1. α-cristobalite SiO$_{2}$(101) with a single-silanol density of 4.9 nm⁻², loss peak (mostly the O-H stretch of weakly hydrogen-bonded OH bonded to Si; the lower in wavenumber of 2 such) in the infrared difference spectrum (after less before, reacting groups only, field normal to the surface, 20 cm-1 line width) of the step O-HfI3* + NH3 → O-HfI2(NH2)* + HI (earlier: HfI4 binds at O-H and loses I as HI), cell covering 1.6 square nanometres: r²SCAN+rVV10 (remark: such values missed their lab check in r2SCAN+rVV10; the product may have lower forms) harmonic frequency 3617 1/cm